tetragonal PbTiO₃ (space group P4mm, no. 99), +1.5% isotropic strain within the (001) plane
functional: revTPSS
orientationally averaged effective hole mass (harmonic average): 0.472 m₀

rhombohedral CsGeI₃, ε_biax = +1% in the (11-20) plane, all other strains zero
functional: PBEsol
average nearest-neighbor distance: 3.038 Å
min. I–1NN distance: 2.763 Å
longest I bond length in the first coordination shell: 2.766 Å

Ge₆STe₅ (space group P1, no. 1), +0.5% isotropic strain within the (001) plane
functional: PBEsol
calculated minimum direct band gap: 0.584 eV

SrZrO3 (space group Pnma), -1.5% uniaxial strain along [010]
functional: PBEsol
longest Zr bond length in the first coordination shell: 2.103 Å
mean lateral strain ε_lat: 0.366 %

ordered Hg₀.₅Cd₀.₅Se (space group P3m1, no. 156), 4 GPa
functional: Stillinger-Weber (force field)
remark: without LO-TO splitting
highest optical phonon frequency at Γ: 264 cm^-1

zinc-blende MgSe
functional: PBE
atomic volume: 27 Å³ per atom

Ga3Al2Sb5 (space group I-4m2)
functional: PBE0
calculated minimum direct band gap: 1.335 eV
observed: Al0.4Ga0.6Sb (alloy, F-43m): band gap = 1.16 eV (300 K, cast ingot, p-type 8.6e17 to 2.8e18 cm-3, optical)

ordered Hg₀.₇₅Zn₀.₂₅S₀.₂₅Se₀.₇₅ (space group R3m, no. 160)
functional: PBE
atomic volume: 28 Å³ per atom

In3GaAl2N6 (space group P3m1), P3m1 order with 0% unlike pairs
functional: PET-OMat-S (machine-learned potential)
atomic volume: 13 Å³ per atom

Sr₃BAsO₃ (space group P6₃/mmc, no. 194)
functional: PBE
atomic volume: 20 Å³ per atom

CoCu₂ intermetallic (space group I4/mmm, no. 139), -1% isotropic strain within the (110) plane
functional: vdW-DF-cx
magnetic moment: 0.5 μB/atom

ordered W₀.₅Mo₀.₅S₂ (space group Pmma, no. 51), with the lattice vectors of WMoSe₄
functional: r²SCAN+rVV10
electron band mass: 0.50 m₀